When Cl substituting for S (site 3 of 3) in Cd5S3Te2 in Cm (1 in 9) is calculated with r2SCAN, the calculated width of the largest electronic gap close to E_F is 0.828 eV and the calculated gap between the highest occupied and lowest unoccupied levels is 0.000 eV. In the lab, CdS0.6Te0.4 (alloy) shows an optical gap of 1.54 eV (film, direct allowed transition, Tauc plot). When a RbTlAu2I4(001) slab in #23 (film 8.7 angstroms in thickness) is calculated with HISS+SOC (remark: doubtful: the result may owe much to the strain of another method's geometry), the VBM depth below vacuum is 6.62 eV. We ran PBEsol on a Ti substitutional on Ni in Ni2In3 in #164 (substituted fraction x = 1/12) (remark: doubtful) and found that its substitution energy is 1.05 eV. We ran HSE06 on Ca2Ag5Zn2 in P4/mmm and found that its near-Fermi-level density of states (DOS, window half-width ≈ 0.4 eV) is 0.329 states/eV per atom.